First-principles data

DFT (PBEsol) gives MgScSe2 (R3m) a mean density of states in a window of roughly ±0.4 eV centred on EF of 0.505 states/eV per atom.

r2SCAN meta-GGA predicts that an Ag substitutional on Mn in full-Heusler MnCo2Sn (25% Ag substitution) has a mean density of states in a window of roughly ±0.4 eV centred on EF of 0.519 states/eV per atom, a spin polarisation of the electronic states near the Fermi level of -23.72 %, a net magnetic moment of the simulation cell (spin only) of 19.63 μB and a largest single-site spin moment (m_max) of 3.603 μB.

DFT (PBEsol) predicts that SrCaGa4 (F-43m) has a mean density of states in a window of roughly ±0.4 eV centred on EF of 0.458 states/eV per atom.

HSE06 hybrid DFT gives Hf4FeCu3 (Pmmm) a mean density of states in a window of roughly ±0.4 eV centred on EF of 0.667 states/eV per atom.

DFT (PBEsol) predicts that TiV3S8 (Immm) has a mean density of states in a window of roughly ±0.4 eV centred on EF of 0.657 states/eV per atom and a highest Γ-point phonon frequency of the simulation cell of 435.8 cm^-1.

HSE06 hybrid DFT predicts that a Cu substitutional on Au in Y3Ru2Au (P4/mmm) (1 in every 4 substituted) has a mean density of states in a window of roughly ±0.4 eV centred on EF of 0.422 states/eV per atom.

r2SCAN meta-GGA predicts that a neutral Ti interstitial in NbTi3O8 (Pmm2) (24 atoms per supercell) has a mean density of states in a window of roughly ±0.4 eV centred on EF of 0.615 states/eV per atom.

DFT (PBEsol) gives Zn substituting for Ga in Sc4Co3Ga (P4/mmm) (1 in 4) a mean density of states in a window of roughly ±0.4 eV centred on EF of 0.551 states/eV per atom, a spin polarisation of the electronic states near the Fermi level of 9.77 % and a largest single-site spin moment (m_max) of 0.400 μB.

DFT-LDA predicts that a Pt substitutional on Ir in Sr5Ir3O12 (P-62m) (1 in every 6 substituted) has a mean density of states in a window of roughly ±0.4 eV centred on EF of 0.512 states/eV per atom.

HSE06 hybrid DFT gives a Pb substitutional on In in BaMgAg2In2 (P-3m1) (25% Pb substitution) a mean density of states in a window of roughly ±0.4 eV centred on EF of 0.402 states/eV per atom.

HSE06 hybrid DFT gives a neutral missing Ba atom in BaAg2Al2 (I4/mmm) (25 atoms per supercell) a mean density of states in a window of roughly ±0.4 eV centred on EF of 0.415 states/eV per atom.

HISS predicts that a neutral missing Sb atom in LaYSbTe (R3m) (28 atoms per supercell) has a mean density of states in a window of roughly ±0.4 eV centred on EF of 0.396 states/eV per atom.

r2SCAN+rVV10 gives Mg3Ga13 (Amm2) a mean density of states in a window of roughly ±0.4 eV centred on EF of 0.338 states/eV per atom.

optPBE-vdW gives a Cl substitutional on Te in 1T-silicon ditelluride (1 in every 18 substituted) a mean density of states in a window of roughly ±0.4 eV centred on EF of 0.446 states/eV per atom.

HSE06 hybrid DFT gives As substituting for Pt in fluorite-type PtAl2 (Fm-3m) (1 in 16) a mean density of states in a window of roughly ±0.4 eV centred on EF of 0.311 states/eV per atom.

r2SCAN+SOC gives an Ag substitutional on Cu in V5Cu (C2/m) (1 in every 4 substituted) a mean density of states in a window of roughly ±0.4 eV centred on EF of 1.090 states/eV per atom.

r2SCAN meta-GGA predicts that Na substituting for Ca in SrCaSi4 (P-3m1) (1 in 4) has a mean density of states in a window of roughly ±0.4 eV centred on EF of 0.170 states/eV per atom.

DFT (PBEsol) predicts that MoCr2 (Fd-3m) has a mean density of states in a window of roughly ±0.4 eV centred on EF of 1.338 states/eV per atom.

AM05 predicts that Co2Ni3Si10 (I4/mmm) has a mean density of states in a window of roughly ±0.4 eV centred on EF of 0.178 states/eV per atom.

r2SCAN meta-GGA predicts that Nb substituting for Hf in HfNiCuIn (P-3m1) (1 in 8) has a mean density of states in a window of roughly ±0.4 eV centred on EF of 0.483 states/eV per atom.

r2SCAN+rVV10 predicts that neutral O at an interstitial site in Mg5Ta3N8 (R-3m) (32 atoms per supercell) has a mean density of states in a window of roughly ±0.4 eV centred on EF of 0.148 states/eV per atom.

rMS-RPBEl predicts that an Al substitutional on Sn in AuSnBi (P3m1) (1 in every 9 substituted) has a mean density of states in a window of roughly ±0.4 eV centred on EF of 0.489 states/eV per atom.

HSE12s predicts that a Zr substitutional on Hf in Hf6O (R-3) (1 in every 24 substituted) has a mean density of states in a window of roughly ±0.4 eV centred on EF of 0.379 states/eV per atom.

HSE12s predicts that Hf3Zr3AlBi2 (P-62m) has a mean density of states in a window of roughly ±0.4 eV centred on EF of 0.275 states/eV per atom.